Relaxed structures from a DFT study of the fcc Ir(111) / 7 atomic planes of N-terminated rock-salt TaN(111) / fcc Ir(111) junction

They can include metastable forms and reference structures, such as a clean host or a free molecule. Learned potentials proposed many of the starting structures, and made any amorphous part.

The stack (Ir40N12Ta9), relaxed in r2SCAN under constraints:
61
Lattice="5.4199 0 0 -2.71 4.6938 0 0 0 43" pbc="T T F"
Ir 0 1.565 5.321
Ir 2.71 1.565 5.321
Ir -1.355 3.912 5.321
Ir 1.355 3.912 5.321
Ir 1.355 0.782 7.545
Ir 4.065 0.782 7.545
Ir 0 3.129 7.545
Ir 2.71 3.129 7.545
Ir 5.418 0 9.744
Ir 0.009 4.693 9.745
Ir -1.353 2.345 9.761
Ir 1.357 2.346 9.765
Ir -1.349 3.929 11.944
Ir -0.001 1.562 11.979
Ir 2.713 1.563 11.978
Ir 1.364 3.907 11.996
Ir 1.352 0.766 14.149
Ir 4.063 0.788 14.177
Ir -0.01 3.12 14.2
Ir 2.727 3.121 14.214
Ta 1.358 3.137 16.523
N 3.255 0.054 17.295
N 0.547 1.528 17.304
N 3.215 3.137 17.348
Ta 4.124 1.613 18.3
Ta -1.285 4.677 18.301
N -0.341 3.135 19.518
N 5.11 0.085 19.664
N 2.404 1.477 19.668
Ta 0.603 1.739 20.837
Ta 3.282 3.126 20.839
Ta 0.616 4.505 20.832
N 1.483 0.083 21.994
N 4.197 1.48 21.998
N 1.503 3.139 22.18
Ta 2.456 1.618 23.346
Ta 2.45 4.662 23.4
N 3.382 3.133 24.331
N 3.338 0.055 24.376
N 0.627 1.519 24.374
Ta -0.18 3.136 25.145
Ir -0.171 0.775 27.494
Ir 2.54 0.797 27.519
Ir -1.545 3.135 27.457
Ir 1.191 3.136 27.471
Ir 3.892 0 29.69
Ir -0.182 2.349 29.674
Ir 2.531 2.327 29.726
Ir -1.531 4.693 29.692
Ir 1.172 1.563 31.925
Ir 3.893 1.562 31.926
Ir -0.176 3.91 31.905
Ir 2.534 3.911 31.909
Ir -0.174 0.78 34.125
Ir 2.536 0.78 34.125
Ir -1.529 3.127 34.125
Ir 1.181 3.127 34.125
Ir -0.174 2.345 36.349
Ir 2.536 2.345 36.349
Ir -1.529 4.692 36.349
Ir 1.181 4.692 36.349

The stack (Ir40N12Ta9), relaxed in r2SCAN under constraints:
61
Lattice="5.4199 0 0 -2.71 4.6938 0 0 0 43" pbc="T T F"
Ir 0.903 1.565 5.005
Ir 3.613 1.565 5.005
Ir -0.452 3.912 5.005
Ir 2.258 3.912 5.005
Ir -0.452 0.782 7.229
Ir 2.258 0.782 7.229
Ir -1.807 3.129 7.229
Ir 0.903 3.129 7.229
Ir 0.903 0.001 9.424
Ir -0.453 2.346 9.449
Ir 2.259 2.344 9.425
Ir 0.901 4.692 9.424
Ir 2.26 3.911 11.632
Ir 0.911 1.566 11.658
Ir 3.613 1.558 11.658
Ir -0.455 3.916 11.658
Ir 2.258 0.78 13.815
Ir -0.44 0.787 13.949
Ir 0.891 3.133 13.951
Ir 3.614 3.113 13.952
Ta -0.452 2.346 16.177
Ta 2.257 3.911 16.155
N 4.087 0.779 17.072
N 1.344 2.367 17.072
N -1.369 3.89 17.072
Ta 2.257 0.782 17.738
N 2.272 0.754 19.658
N -0.394 2.31 19.857
N 2.258 3.841 19.858
Ta 0.336 0.67 20.852
Ta 3.313 2.389 20.853
Ta 0.47 3.877 20.853
N 4.043 0.75 21.848
N -1.319 3.913 21.848
N 1.376 2.305 22.048
Ta 1.392 2.277 23.968
N 2.305 0.692 24.633
N -0.438 2.28 24.634
N 2.308 3.863 24.633
Ta 4.102 0.713 25.529
Ta -1.318 3.842 25.551
Ir 4.09 2.272 27.757
Ir -2.675 4.64 27.754
Ir 0.048 4.62 27.756
Ir 1.391 2.279 27.89
Ir 0.036 1.502 30.048
Ir 2.738 1.493 30.049
Ir 1.394 3.837 30.049
Ir -1.32 3.842 30.075
Ir 1.39 0.715 32.281
Ir 4.102 0.714 32.257
Ir 0.038 3.061 32.282
Ir 2.746 3.059 32.282
Ir 1.391 2.278 34.478
Ir 4.101 2.278 34.478
Ir 0.036 4.625 34.478
Ir 2.746 4.625 34.478
Ir 0.036 1.496 36.701
Ir 2.746 1.496 36.701
Ir -1.319 3.843 36.701
Ir 1.391 3.843 36.701

The stack (Ir40N12Ta9), relaxed in r2SCAN under constraints:
61
Lattice="5.4199 0 0 -2.71 4.6938 0 0 0 43" pbc="T T F"
Ir 0 1.565 5.927
Ir 2.71 1.565 5.927
Ir -1.355 3.912 5.927
Ir 1.355 3.912 5.927
Ir 1.355 0.782 8.151
Ir 4.065 0.782 8.151
Ir 0 3.129 8.151
Ir 2.71 3.129 8.151
Ir 2.714 0.003 10.355
Ir 1.36 2.341 10.359
Ir 4.063 2.344 10.354
Ir -2.708 4.692 10.364
Ir 0 1.571 12.571
Ir 2.714 1.563 12.613
Ir -1.34 3.908 12.564
Ir 1.35 3.905 12.569
Ir 0 3.129 14.736
Ir 1.335 0.774 14.824
Ir 4.079 0.768 14.827
Ir 2.719 3.15 14.824
Ta 2.638 1.622 17.031
N 3.576 0.066 17.941
N 0.835 1.643 17.951
N 3.553 3.203 17.964
Ta -0.065 3.198 18.83
Ta 5.359 0.061 18.869
N 1.718 0.012 20.243
N -0.823 1.652 20.265
N 1.69 3.329 20.265
Ta 3.478 0.277 21.449
Ta 1.058 1.68 21.448
Ta 3.517 3.128 21.525
N -0.066 0.122 22.621
N -0.01 3.222 22.622
N 2.571 1.496 22.882
Ta 4.427 1.7 23.911
Ta 1.822 3.204 23.9
N 3.82 0.112 25.086
N 0.749 1.884 25.084
N 3.512 3.124 25.071
Ta 1.801 0.161 25.18
Ir 4.43 0.13 27.297
Ir 0.457 2.419 27.3
Ir 3.173 2.526 27.339
Ir 1.788 0.129 27.521
Ir 1.781 3.258 29.538
Ir 0.395 0.91 29.593
Ir 3.157 0.944 29.601
Ir -0.908 3.235 29.603
Ir -0.926 1.696 31.842
Ir 1.783 1.699 31.797
Ir -2.285 4.043 31.798
Ir 0.428 4.042 31.794
Ir 1.783 0.132 34.016
Ir 4.493 0.132 34.016
Ir 0.428 2.479 34.016
Ir 3.138 2.479 34.016
Ir 0.428 0.915 36.239
Ir 3.138 0.915 36.239
Ir -0.927 3.261 36.239
Ir 1.783 3.261 36.239

The stack (Ir40N12Ta9), relaxed in r2SCAN under constraints:
61
Lattice="5.4199 0 0 -2.71 4.6938 0 0 0 43" pbc="T T F"
Ir 0 1.565 6.5
Ir 2.71 1.565 6.5
Ir -1.355 3.912 6.5
Ir 1.355 3.912 6.5
Ir 1.355 0.782 8.724
Ir 4.065 0.782 8.724
Ir 0 3.129 8.724
Ir 2.71 3.129 8.724
Ir 0 0 10.899
Ir 2.708 0 10.945
Ir 1.357 2.344 10.943
Ir 4.063 2.343 10.943
Ir -0.019 1.536 13.145
Ir -1.368 3.94 13.137
Ir 1.39 3.91 13.139
Ir 2.707 1.564 13.203
Ir 0.002 3.129 15.218
Ir 4.033 0.723 15.439
Ir 1.318 0.832 15.44
Ir 2.772 3.132 15.406
N 3.705 0.204 17.646
N 0.995 1.352 17.647
Ta 0.026 3.125 17.56
N 3.444 3.125 17.656
Ta 2.673 1.621 18.832
Ta 2.673 4.63 18.821
N 1.569 3.125 19.848
N 1.773 0.025 20.109
N 4.482 1.528 20.111
Ta 3.454 3.127 21.205
Ta 0.972 1.722 21.282
Ta 0.968 4.52 21.283
N 0.007 0.106 22.464
N 2.717 1.446 22.465
N -0.142 3.127 22.486
Ta 4.438 1.565 23.865
Ta -0.979 4.689 23.899
N 3.545 0.015 24.786
N 0.831 1.55 24.778
N 3.544 3.122 24.767
Ta 1.723 3.124 25.702
Ir 4.436 0.06 27.907
Ir 0.357 2.374 27.905
Ir 3.107 2.383 27.901
Ir 1.731 0.041 27.993
Ir 1.733 3.172 30.117
Ir 0.383 0.82 30.16
Ir 3.077 0.824 30.161
Ir -0.976 3.184 30.164
Ir 1.73 1.611 32.371
Ir 4.44 1.607 32.365
Ir 0.38 3.952 32.374
Ir 3.082 3.951 32.375
Ir 1.729 0.043 34.579
Ir 4.439 0.043 34.579
Ir 0.374 2.39 34.579
Ir 3.084 2.39 34.579
Ir 0.374 0.826 36.802
Ir 3.084 0.826 36.802
Ir -0.981 3.172 36.802
Ir 1.729 3.172 36.802

The stack (Ir38N12Ta9), relaxed in r2SCAN under constraints:
59
Lattice="5.4199 0 0 -2.71 4.6938 0 0 0 43" pbc="T T F"
Ir -0.903 1.565 6.5
Ir 1.807 1.565 6.5
Ir -2.258 3.912 6.5
Ir 0.452 3.912 6.5
Ir 0.452 0.782 8.724
Ir 3.162 0.782 8.724
Ir -0.903 3.129 8.724
Ir 1.807 3.129 8.724
Ir 1.805 0 10.924
Ir 4.519 0.004 10.923
Ir 0.455 2.345 10.923
Ir 3.163 2.348 10.923
Ir 4.519 1.541 13.157
Ir 1.788 1.575 13.158
Ir -2.235 3.92 13.154
Ir 0.456 3.912 13.184
Ir 2.957 0.766 15.312
Ir -0.795 2.96 15.302
Ir 1.898 3.309 15.311
N 2.261 0.776 17.176
N -0.459 2.381 17.174
N 2.236 3.915 17.175
Ta 4.063 0.793 18.245
Ta 1.35 2.354 18.247
Ta -1.36 3.923 18.285
N 2.101 0.838 19.688
N -0.373 2.174 19.67
N 2.315 4.058 19.686
Ta 3.182 2.385 20.741
Ta 0.408 3.914 20.658
Ta 0.438 0.801 21.168
N 3.92 0.78 22.065
N 1.395 2.49 22.063
N -1.281 3.823 22.085
Ta 2.235 0.779 23.484
Ta -0.441 2.366 23.515
Ta 2.236 3.949 23.485
N 4.079 0.807 24.586
N 1.353 2.33 24.585
N -1.397 3.952 24.59
Ir 4.417 1.413 26.448
Ir 1.69 1.759 26.459
Ir -2.069 3.951 26.459
Ir 0.436 0.813 28.578
Ir 3.129 0.805 28.601
Ir -0.894 3.151 28.6
Ir 1.792 3.183 28.599
Ir 1.797 0.03 30.835
Ir 4.504 0.026 30.835
Ir 0.437 2.377 30.836
Ir 3.15 2.376 30.836
Ir -0.914 1.594 33.034
Ir 1.796 1.594 33.034
Ir -2.269 3.941 33.034
Ir 0.441 3.941 33.034
Ir 0.441 0.812 35.258
Ir 3.151 0.812 35.258
Ir -0.914 3.159 35.258
Ir 1.796 3.159 35.258

The stack (Ir40N12Ta9), relaxed in r2SCAN under constraints:
61
Lattice="5.4199 0 0 -2.71 4.6938 0 0 0 43" pbc="T T F"
Ir 0 0 5.331
Ir 2.71 0 5.331
Ir -1.355 2.347 5.331
Ir 1.355 2.347 5.331
Ir 0 1.565 7.555
Ir 2.71 1.565 7.555
Ir -1.355 3.912 7.555
Ir 1.355 3.912 7.555
Ir 1.354 0.78 9.752
Ir 4.063 0.781 9.776
Ir -0.002 3.128 9.751
Ir 2.71 3.129 9.751
Ir 1.355 2.346 11.961
Ir -1.356 2.351 11.983
Ir -2.704 4.692 11.983
Ir -0.003 4.689 11.985
Ir -1.357 3.909 14.137
Ir 2.71 1.55 14.285
Ir -0.017 1.566 14.274
Ir 1.364 3.913 14.273
Ta 4.046 0.78 16.51
Ta 1.353 2.336 16.487
N 0.451 0.746 17.356
N 3.149 2.339 17.411
N 0.409 3.895 17.356
Ta -1.344 3.945 18.248
N 2.115 0.548 19.753
N -0.551 2.404 19.896
N 2.346 3.861 19.896
Ta 2.992 2.064 20.555
Ta 0.296 0.606 21.116
Ta 0.37 3.692 21.109
N 3.895 0.795 21.971
N 1.441 2.212 21.97
N -1.244 4.112 22.163
Ta 2.333 0.915 23.612
N 0.551 0.927 24.508
N 3.225 2.461 24.486
N 0.52 4.071 24.508
Ta -0.38 2.486 25.381
Ta 2.339 4.046 25.359
Ir -0.386 0.921 27.598
Ir -1.731 3.288 27.59
Ir 0.993 3.269 27.597
Ir 2.335 0.928 27.735
Ir 0.982 0.149 29.888
Ir 3.684 0.145 29.888
Ir -0.376 2.491 29.91
Ir 2.335 2.487 29.888
Ir 0.982 1.71 32.12
Ir 3.69 1.709 32.12
Ir -0.374 4.059 32.119
Ir 2.337 4.057 32.095
Ir -0.375 0.927 34.316
Ir 2.335 0.927 34.316
Ir -1.73 3.274 34.316
Ir 0.98 3.274 34.316
Ir 0.98 0.144 36.54
Ir 3.69 0.144 36.54
Ir -0.375 2.491 36.54
Ir 2.335 2.491 36.54

The stack (Ir40N12Ta9), relaxed in r2SCAN under constraints:
61
Lattice="5.4199 0 0 -2.71 4.6938 0 0 0 43" pbc="T T F"
Ir 0 0 5.331
Ir 2.71 0 5.331
Ir -1.355 2.347 5.331
Ir 1.355 2.347 5.331
Ir 0 1.565 7.555
Ir 2.71 1.565 7.555
Ir -1.355 3.912 7.555
Ir 1.355 3.912 7.555
Ir 1.354 0.779 9.756
Ir 4.065 0.781 9.775
Ir 0 3.13 9.756
Ir 2.712 3.127 9.755
Ir 1.358 2.346 11.97
Ir -1.353 2.352 11.984
Ir -2.703 4.691 11.985
Ir -0.001 4.691 11.985
Ir -1.354 3.91 14.143
Ir 2.71 1.545 14.24
Ir -0.014 1.574 14.237
Ir 1.372 3.916 14.24
Ta 4.065 0.76 16.593
Ta 1.341 2.332 16.584
N 0.457 0.757 17.344
N 3.161 2.342 17.343
N 0.433 3.897 17.345
Ta -1.39 3.843 18.573
N -0.587 2.466 19.813
N 2.428 3.857 19.803
N 2.151 0.6 19.854
Ta 3.016 2.119 20.892
Ta 0.372 0.596 21.179
Ta 0.304 3.762 21.201
N 3.969 0.694 21.94
N 1.309 2.225 21.939
N -1.427 3.819 22.075
N 0.428 3.828 24.873
N 0.423 0.717 24.995
N 3.127 2.251 25
Ta 2.247 0.658 25.775
Ta -0.47 2.305 25.78
Ta 2.207 3.831 25.766
Ir 0.487 3.806 28.026
Ir 4.525 1.407 28.105
Ir 1.81 1.5 28.12
Ir -2.163 3.812 28.06
Ir 0.485 0.67 30.35
Ir 3.164 0.667 30.359
Ir -0.854 2.995 30.356
Ir 1.849 3.049 30.355
Ir 0.494 2.236 32.576
Ir 3.195 2.238 32.573
Ir -0.875 4.576 32.578
Ir 1.836 4.594 32.579
Ir 1.84 1.455 34.774
Ir 4.55 1.455 34.774
Ir 0.485 3.802 34.774
Ir 3.195 3.802 34.774
Ir 0.485 0.672 36.998
Ir 3.195 0.672 36.998
Ir -0.87 3.019 36.998
Ir 1.84 3.019 36.998

The stack (Ir40N12Ta9), relaxed in r2SCAN under constraints:
61
Lattice="5.4199 0 0 -2.71 4.6938 0 0 0 43" pbc="T T F"
Ir 0 0 5.331
Ir 2.71 0 5.331
Ir -1.355 2.347 5.331
Ir 1.355 2.347 5.331
Ir 0 1.565 7.555
Ir 2.71 1.565 7.555
Ir -1.355 3.912 7.555
Ir 1.355 3.912 7.555
Ir 1.354 0.786 9.763
Ir 4.066 0.782 9.768
Ir 0.005 3.127 9.757
Ir 2.709 3.126 9.763
Ir 1.36 2.347 12.018
Ir -1.348 2.356 11.974
Ir -2.704 4.69 11.977
Ir -0.008 4.691 11.967
Ir -1.349 3.912 14.141
Ir -0.01 1.554 14.219
Ir 2.731 1.559 14.222
Ir 1.353 3.93 14.219
Ta 1.473 2.344 16.498
N 0.572 3.922 17.34
N 0.572 0.794 17.36
N 3.262 2.351 17.375
Ta 4.134 0.806 18.321
Ta -1.224 3.965 18.259
N 2.502 0.553 19.612
N -0.497 2.327 19.676
N 2.479 4.047 19.676
Ta 3.316 2.675 21.048
Ta 0.58 3.865 20.98
Ta 0.264 0.903 21.061
N 1.523 2.263 21.938
N 4.003 0.905 22.06
N -1.261 4.121 22.072
Ta 2.353 0.816 23.336
N 0.518 4.003 24.44
N 0.538 0.889 24.485
N 3.208 2.424 24.489
Ta -0.393 2.436 25.275
Ta 2.332 4.008 25.264
Ir -0.417 0.902 27.583
Ir -1.753 3.274 27.578
Ir 0.965 3.251 27.572
Ir 2.307 0.91 27.686
Ir 0.956 0.129 29.842
Ir 3.656 0.128 29.842
Ir 2.306 2.47 29.841
Ir -0.403 2.472 29.859
Ir 0.955 1.69 32.072
Ir 3.662 1.692 32.072
Ir -0.401 4.039 32.072
Ir 2.308 4.039 32.052
Ir -0.402 0.908 34.271
Ir 2.308 0.908 34.271
Ir -1.757 3.255 34.271
Ir 0.953 3.255 34.271
Ir 0.953 0.125 36.495
Ir 3.663 0.125 36.495
Ir -0.402 2.472 36.495
Ir 2.308 2.472 36.495

The stack (Ir40N12Ta9), relaxed in r2SCAN under constraints:
61
Lattice="5.4199 0 0 -2.71 4.6938 0 0 0 43" pbc="T T F"
Ir 0 0 5.331
Ir 2.71 0 5.331
Ir -1.355 2.347 5.331
Ir 1.355 2.347 5.331
Ir 0 1.565 7.555
Ir 2.71 1.565 7.555
Ir -1.355 3.912 7.555
Ir 1.355 3.912 7.555
Ir 4.066 0.783 9.745
Ir 1.356 0.784 9.764
Ir -0.001 3.128 9.765
Ir 2.707 3.129 9.763
Ir 2.715 0.028 11.98
Ir -1.33 2.335 11.985
Ir 1.359 2.344 12.009
Ir 2.691 4.68 11.98
Ir -1.356 3.915 14.112
Ir 0.041 1.486 14.223
Ir 2.763 1.64 14.232
Ir 1.264 3.912 14.216
N 0.36 0.963 16.27
N 3.088 2.173 16.286
N 0.645 3.893 16.254
Ta -1.362 3.926 16.621
Ta 1.396 2.368 17.442
Ta 4.076 0.699 17.475
N 2.201 0.704 18.541
N 2.512 3.911 18.494
N -0.489 2.354 18.606
Ta 0.57 3.828 19.772
Ta 0.255 0.709 19.935
Ta 3.165 2.566 19.939
N 1.414 2.193 20.945
N 3.949 0.815 20.967
N -1.297 3.99 20.995
Ta 2.262 0.734 22.289
N 0.494 0.759 23.411
N 3.152 2.29 23.419
N 0.451 3.909 23.392
Ta -0.444 2.322 24.199
Ta 2.269 3.884 24.192
Ir 4.966 0.762 26.498
Ir -1.792 3.133 26.496
Ir 0.928 3.106 26.493
Ir 2.27 0.768 26.608
Ir -0.442 2.331 28.781
Ir 2.269 2.328 28.763
Ir -1.793 4.682 28.764
Ir 0.909 4.68 28.764
Ir 0.916 1.55 30.994
Ir 3.624 1.55 30.994
Ir -0.439 3.898 30.994
Ir 2.271 3.898 30.974
Ir -0.439 0.767 33.193
Ir 2.271 0.767 33.193
Ir -1.794 3.114 33.193
Ir 0.916 3.114 33.193
Ir -0.439 2.331 35.417
Ir 2.271 2.331 35.417
Ir -1.794 4.678 35.417
Ir 0.916 4.678 35.417

The stack (Ir40N12Ta9), relaxed in r2SCAN under constraints:
61
Lattice="5.4199 0 0 -2.71 4.6938 0 0 0 43" pbc="T T F"
Ir 0 0 5.331
Ir 2.71 0 5.331
Ir -1.355 2.347 5.331
Ir 1.355 2.347 5.331
Ir 0 1.565 7.555
Ir 2.71 1.565 7.555
Ir -1.355 3.912 7.555
Ir 1.355 3.912 7.555
Ir 1.354 0.781 9.754
Ir 4.065 0.781 9.775
Ir -0.001 3.13 9.754
Ir 2.712 3.128 9.754
Ir -1.352 2.35 11.986
Ir 1.357 2.348 11.967
Ir -2.702 4.692 11.984
Ir -0.002 4.692 11.984
Ir -1.354 3.91 14.14
Ir 2.707 1.546 14.248
Ir 1.37 3.918 14.244
Ir -0.011 1.57 14.254
Ta 4.042 0.813 16.562
Ta 1.347 2.384 16.551
N 3.166 2.396 17.337
N 0.416 3.931 17.342
N 0.436 0.818 17.387
Ta -1.398 4.005 18.49
N 2.215 0.699 19.754
N 2.371 3.915 19.767
N -0.568 2.557 19.888
Ta 0.375 0.955 20.847
Ta 3.059 2.145 20.779
Ta 0.69 3.918 20.765
N 1.451 2.492 22.15
N 3.895 0.773 22.151
N -1.547 4.267 22.214
Ta 2.239 4.013 23.503
Ta 2.177 0.854 23.568
N 0.382 0.898 24.485
N 3.111 2.469 24.451
N 0.382 4.025 24.467
Ta -0.521 2.475 25.328
Ir -0.401 0.902 27.607
Ir -1.78 3.273 27.604
Ir 0.961 3.279 27.607
Ir 2.3 0.92 27.685
Ir 3.655 0.142 29.85
Ir -0.409 2.485 29.807
Ir 0.959 0.142 29.859
Ir 2.299 2.477 29.85
Ir 0.946 1.705 32.068
Ir 3.662 1.707 32.062
Ir -0.403 4.047 32.063
Ir 2.305 4.051 32.058
Ir -0.404 0.92 34.271
Ir 2.306 0.92 34.271
Ir -1.759 3.267 34.271
Ir 0.951 3.267 34.271
Ir 0.951 0.137 36.495
Ir 3.661 0.137 36.495
Ir -0.404 2.484 36.495
Ir 2.306 2.484 36.495

The stack (Ir40N12Ta9), relaxed in r2SCAN under constraints:
61
Lattice="5.4199 0 0 -2.71 4.6938 0 0 0 43" pbc="T T F"
Ir 0 0 5.331
Ir 2.71 0 5.331
Ir -1.355 2.347 5.331
Ir 1.355 2.347 5.331
Ir 0 1.565 7.555
Ir 2.71 1.565 7.555
Ir -1.355 3.912 7.555
Ir 1.355 3.912 7.555
Ir 1.354 0.78 9.755
Ir 4.065 0.781 9.775
Ir 0 3.129 9.755
Ir 2.712 3.128 9.754
Ir 1.358 2.347 11.968
Ir -1.353 2.351 11.984
Ir -2.704 4.692 11.985
Ir -0.002 4.69 11.984
Ir -1.354 3.91 14.139
Ir -0.014 1.573 14.25
Ir 2.71 1.544 14.251
Ir 1.369 3.917 14.254
Ta 1.368 2.352 16.545
Ta 4.074 0.789 16.563
N 0.48 0.76 17.336
N 3.186 2.386 17.33
N 0.438 3.911 17.356
Ta -1.328 3.93 18.461
N 2.203 0.695 19.751
N -0.553 2.432 19.777
N 2.403 3.94 19.798
Ta 0.401 0.99 20.81
Ta 2.956 2.238 20.811
Ta 0.568 3.853 20.973
N 4.025 0.811 22.138
N -1.335 3.996 22.202
N 1.46 2.126 22.253
Ta -0.394 2.38 23.267
Ta 2.239 3.865 23.307
Ta 2.222 0.782 24.136
N 0.227 0.771 24.479
N 3.257 2.498 24.461
N 0.542 3.752 24.494
Ir -0.38 0.779 26.521
Ir 3.55 3.051 26.518
Ir 0.849 3.211 26.536
Ir 2.235 0.783 26.638
Ir -0.472 2.345 28.738
Ir 3.617 0.012 28.771
Ir 2.216 2.357 28.769
Ir -1.829 4.663 28.765
Ir 0.885 1.567 30.984
Ir 3.599 1.563 30.987
Ir -0.47 3.911 30.985
Ir 2.241 3.911 31.005
Ir 2.241 0.782 33.195
Ir 4.951 0.782 33.195
Ir 0.886 3.129 33.195
Ir 3.596 3.129 33.195
Ir -0.469 2.346 35.419
Ir 2.241 2.346 35.419
Ir -1.824 4.693 35.419
Ir 0.886 4.693 35.419

One of the parted halves (Ir20N12Ta9), relaxed in r2SCAN with the first 8 atoms held:
41
Lattice="5.4199 0 0 -2.71 4.6938 0 0 0 43" pbc="T T F"
Ir -0.375 0.927 34.316
Ir 2.335 0.927 34.316
Ir -1.73 3.274 34.316
Ir 0.98 3.274 34.316
Ir 0.98 0.144 36.54
Ir 3.69 0.144 36.54
Ir -0.375 2.491 36.54
Ir 2.335 2.491 36.54
Ta 4.204 0.929 16.818
N 0.598 0.929 17.408
N 3.292 2.495 17.403
N 0.582 4.057 17.404
Ta 1.497 2.491 18.5
Ta -1.211 4.058 18.503
N -0.302 2.515 19.715
N 2.412 4.034 19.717
N 2.28 0.93 19.76
Ta 0.385 0.931 20.962
Ta 3.44 2.612 21.033
Ta 0.728 3.942 21.03
N 1.536 2.4 22.06
N -1.175 4.152 22.062
N 4.087 0.929 22.165
Ta 2.384 0.929 23.37
N 0.579 0.931 24.543
N 3.232 2.475 24.526
N 0.519 4.075 24.526
Ta -0.363 2.488 25.314
Ta 2.346 4.064 25.303
Ir -0.394 0.922 27.627
Ir -1.731 3.293 27.619
Ir 0.992 3.266 27.623
Ir 2.332 0.928 27.731
Ir 0.98 0.147 29.886
Ir 3.682 0.147 29.887
Ir -0.379 2.492 29.903
Ir 2.331 2.488 29.886
Ir 0.98 1.709 32.116
Ir 3.688 1.711 32.117
Ir -0.375 4.059 32.116
Ir 2.334 4.058 32.096

One of the parted halves (Ir20N12Ta9), relaxed in r2SCAN with the first 8 atoms held:
41
Lattice="5.4199 0 0 -2.71 4.6938 0 0 0 43" pbc="T T F"
Ir -0.375 0.927 34.316
Ir 2.335 0.927 34.316
Ir -1.73 3.274 34.316
Ir 0.98 3.274 34.316
Ir 0.98 0.144 36.54
Ir 3.69 0.144 36.54
Ir -0.375 2.491 36.54
Ir 2.335 2.491 36.54
N 3.116 2.513 17.429
N 0.377 4.082 17.393
N 0.393 0.939 17.473
Ta 3.924 0.933 18.208
Ta 1.27 2.525 18.178
Ta -1.46 4.1 18.539
N 2.112 4.027 19.613
N 2.318 0.997 19.656
N -0.393 2.514 19.677
Ta 0.374 0.853 20.969
Ta 3.278 2.708 20.993
Ta 0.678 3.902 21.091
N 3.999 0.943 22.049
N 1.458 2.414 22.123
N -1.193 4.137 22.094
Ta 2.293 0.961 23.33
N 0.542 0.934 24.514
N 3.223 2.477 24.526
N 0.509 4.096 24.549
Ta -0.382 2.504 25.301
Ta 2.327 4.064 25.296
Ir -0.387 0.925 27.624
Ir -1.726 3.295 27.623
Ir 0.997 3.265 27.632
Ir 2.338 0.929 27.729
Ir 0.984 0.149 29.886
Ir 3.686 0.148 29.885
Ir -0.376 2.493 29.902
Ir 2.334 2.488 29.887
Ir 0.981 1.71 32.116
Ir 3.689 1.712 32.116
Ir -0.373 4.06 32.115
Ir 2.336 4.059 32.096

One of the parted halves (Ir20), relaxed in r2SCAN with the first 8 atoms held:
20
Lattice="5.4199 0 0 -2.71 4.6938 0 0 0 43" pbc="T T F"
Ir 0 0 5.331
Ir 2.71 0 5.331
Ir -1.355 2.347 5.331
Ir 1.355 2.347 5.331
Ir 0 1.565 7.555
Ir 2.71 1.565 7.555
Ir -1.355 3.912 7.555
Ir 1.355 3.912 7.555
Ir 1.358 0.784 9.769
Ir 4.068 0.783 9.769
Ir 0.003 3.13 9.768
Ir 2.713 3.131 9.768
Ir 0.007 0.002 11.991
Ir 2.717 0.001 11.991
Ir -1.349 2.349 11.99
Ir 1.361 2.349 11.991
Ir 0.005 1.564 14.167
Ir 2.715 1.565 14.167
Ir -1.35 3.911 14.167
Ir 1.36 3.911 14.168

One of the parted halves (Ir20N12Ta9), relaxed in r2SCAN with the first 8 atoms held:
41
Lattice="5.4199 0 0 -2.71 4.6938 0 0 0 43" pbc="T T F"
Ir 0 0 5.331
Ir 2.71 0 5.331
Ir -1.355 2.347 5.331
Ir 1.355 2.347 5.331
Ir 0 1.565 7.555
Ir 2.71 1.565 7.555
Ir -1.355 3.912 7.555
Ir 1.355 3.912 7.555
Ir 1.355 0.779 9.755
Ir 4.065 0.78 9.775
Ir 0.001 3.129 9.755
Ir 2.713 3.127 9.754
Ir 1.359 2.346 11.968
Ir -1.352 2.351 11.984
Ir -2.703 4.691 11.985
Ir 0 4.69 11.985
Ir -1.353 3.909 14.14
Ir -0.013 1.574 14.243
Ir 1.371 3.914 14.249
Ir 2.712 1.544 14.251
Ta 4.085 0.767 16.568
Ta 1.365 2.325 16.557
N 0.488 0.729 17.328
N 3.18 2.354 17.346
N 0.442 3.899 17.345
Ta -1.32 3.858 18.5
N -0.468 2.383 19.706
N 2.24 0.634 19.81
N 2.403 3.858 19.81
Ta 3.172 2.104 20.84
Ta 0.666 3.784 20.838
Ta 0.394 0.895 20.909
N -1.37 3.948 22.11
N 4.094 0.692 22.154
N 1.423 2.283 22.156
Ta 2.3 0.713 23.37
Ta 2.304 3.842 23.368
N 0.498 0.71 24.463
N 3.201 2.287 24.467
N 0.491 3.854 24.467
Ta -0.408 2.281 25.054

One of the parted halves (Ir20N12Ta9), relaxed in r2SCAN with the first 8 atoms held:
41
Lattice="5.4199 0 0 -2.71 4.6938 0 0 0 43" pbc="T T F"
Ir 0 0 5.331
Ir 2.71 0 5.331
Ir -1.355 2.347 5.331
Ir 1.355 2.347 5.331
Ir 0 1.565 7.555
Ir 2.71 1.565 7.555
Ir -1.355 3.912 7.555
Ir 1.355 3.912 7.555
Ir 1.354 0.781 9.755
Ir 4.065 0.781 9.774
Ir 0 3.13 9.756
Ir 2.712 3.128 9.755
Ir 1.357 2.348 11.969
Ir -1.352 2.351 11.985
Ir -2.704 4.692 11.985
Ir -0.003 4.692 11.985
Ir -1.355 3.91 14.142
Ir 2.707 1.545 14.242
Ir -0.013 1.573 14.245
Ir 1.37 3.917 14.245
Ta 4.06 0.798 16.574
Ta 1.355 2.364 16.57
N 3.179 2.389 17.321
N 0.423 3.922 17.344
N 0.457 0.78 17.358
Ta -1.353 3.973 18.54
N 2.197 0.729 19.745
N -0.517 2.485 19.822
N 2.363 3.885 19.777
Ta 3.095 2.147 20.78
Ta 0.304 0.887 20.902
Ta 0.651 3.993 20.877
N 1.357 2.38 22.194
N -1.311 3.968 22.215
N 3.919 0.969 22.257
Ta 2.198 4.1 23.33
Ta 2.199 0.948 23.694
Ta -0.563 2.547 23.662
N 0.386 0.913 24.397
N 0.4 4.037 24.441
N 3.1 2.5 24.478
